First-principles data

With r2SCAN, we obtain for a Zn atom (bonded to 3 O; to 4 O without the defect; 1.77 Å from the defect) at an O vacancy (charge 0; the missing O was bonded to 1 Ga and 3 Zn; nearest metals Ga at 1.6 Å, Zn at 1.8 Å, Zn at 1.8 Å, Zn at 3.1 Å and Ga at 3.4 Å) in a-InGaZnO₄ obtained at a quenching rate of 3 K ps⁻¹ (remark: such values missed their lab check; a learned potential made the glass) a C_Q(⁶⁷Zn) of 20.6 MHz and a quadrupolar asymmetry of 0.14.